Computed values

Formula & Space group & Method & Result \\
\hline
YRh6P4 & P-6 & DFT-r2SCAN & reflectance at 450 nm 51 %; reflectance at 550 nm 50 %; reflectance at 633 nm 49 %; reflectance at 650 nm 48 % \\
tetragonal CsN3 & I4/mcm & DFT-r2SCAN & B/G 2.81; speed of sound (longitudinal) 2.81 km s⁻¹; vt 1.38 km s⁻¹; average speed of sound 1.55 km s⁻¹; θ_Debye 165 K; κL,min 0.40 W m⁻¹ K⁻¹ \\
HfTiNb3 & Cmcm & DFT-r2SCAN & E_f 0.1 eV/atom \\
rhombohedral PdKF₆ & R3̄m, rhombohedral & DFT-r2SCAN & saturation magnetization 0.10 T; Fermi-level spin polarization -100 % \\
trigonal beryllium selenide (BeSe) & P3̄m1, trigonal & r2SCAN+rVV10 & valence-band hole effective mass within the ab plane 0.65 mₑ; hole mass parallel to the c-axis 4.3 mₑ \\
orthorhombic AlIr₃Ti₂ & Cmmm, orthorhombic & DFT-r2SCAN & E_f -0.9 eV/atom \\
Ta4S9Br8 & I4mm & r2SCAN+rVV10 & Vzz(Ta) 8.95 ×10²¹ V/m²; quadrupole asymmetry parameter for tantalum 0.20; Ta NQCC (absolute value) 686 MHz; position of the highest-frequency peak in the tantalum NQR spectrum 146 MHz \\
cubic WGdBaKO₆ & F4̄3m, cubic & DFT-r2SCAN & valence band effective density of states Nv at 300 K 7.1e+20 cm⁻³; VB1–VB2 splitting in the spin channel of the VBM 0.00 eV; E_VBM − E_VBM(opposite spin) 0.01 eV \\